We ran GFN1-xTB (tight binding) on SiSn (Pmma) (-2.4% biaxial strain in the (100) plane) (remark: without LO-TO splitting) and found that its highest zone-center phonon frequency is 472 cm-1.
When trigonal In₄Ga₂AsSb₅ (P3m1) is calculated with r2SCAN, the volume is 32.0 Å³/atom.
We ran HSE06@PBE on cubic BaSrZr₂O₆ (Fm3̄m) and found that its calculated smallest direct gap is 5.148 eV.
We ran RPBE+SOC on tetragonal ScGeSe₂I (I4̄m2) and found that its volume is 32.4 Å³/atom.
We ran HSE06@PBE on tetragonal PbAl₂HfO₆ (P4/mmm) and found that its calculated band gap is 3.45 eV.
When hexagonal SrMg₄Al (P6̄m2) is calculated with SevenNet-l3i5 (machine-learned potential), the formation energy is 0.05 eV/atom.
When hexagonal VWSe₄ (P6̄m2) is calculated with LDA, the net magnetic moment is 0.10 μB/atom.
When a 2D form of In₂GaSe₄ is calculated with RPBE (remark: doubtful), the work function is 3.95 eV.
When B4 magnesium oxide (+1.5% isotropic strain within the (0001) plane) is calculated with PBE, the static dielectric constant is 6.4. As measured, unstrained MgO (Fm-3m) has a static permittivity of 9.8 (at 10 GHz).
We ran PBE on tetragonal MnFe₃Ni₄ (I4/mmm) (+1.5% [001] uniaxial strain, lateral dimensions fixed) and found that its mean distance to the nearest neighbour is 2.542 Å, its shortest distance from Mn to its first shell of neighbours is 2.542 Å and its longest distance from Mn to its first shell of neighbours is 2.547 Å.
We ran vdW-DF-cx on HfTiSi4 (Amm2) (-1.5% uniaxial strain along [001]) and found that its calculated band gap is 0.00 eV.
We ran MACE-MPA-0 (machine-learned potential) on trigonal In₂GaAlO₄ (P3̄m1) and found that its formation energy is -1.86 eV/atom.